SevenNet-0 (machine-learned potential) predicts that rhombohedral MgMn₂C (R3m) has an atomic volume of 11.9 Å³/atom. PET-MAD-S 1.6 (machine-learned potential) gives tetragonal Ti₈Fe₆IrPt (I4/mmm) ((110)-plane biaxial strain: -2%) (remark: doubtful: the cell isn't fully relaxed) an atomic volume of 13.1 Å³/atom.